DFT results

crystal & space group & system & theory & remark & isotropic ⁶⁹Ga hyperfine coupling a [MHz] & axial ⁶⁹Ga hyperfine coupling b (A∥ = a + 2b) [MHz] \\
\hline
wurtzite gallium nitride & P6$_{3}$mc & manganese–vacancy defect pair ($\mathrm{Mn_{Ga}}$–$\mathrm{V_{N}}$), charge +1, spin 2, about Cs symmetry, nucleus: Ga with 4 N at 1.93 to 1.95 Å, 3.23 Å from the atom with the most spin, mean of 2 alike & DFT-HSE06 & the isotropic part lacks core polarization & 16.1 & 1.27 \\